{"compound": "Mo7Rb3S14Cl3", "space_group": "P1", "method": "r2SCAN+rVV10", "formation energy [eV atom⁻¹]": -1.24}
{"compound": "ZrCa2Si4O12", "space_group": "P21/m", "method": "G0W0 with the Bethe-Salpeter equation (from r2SCAN)", "remark": "estimated for the indirect exciton, with the direct one at 6.78 eV", "computed optical bandgap at the G0W0/BSE level [eV]": 6.59}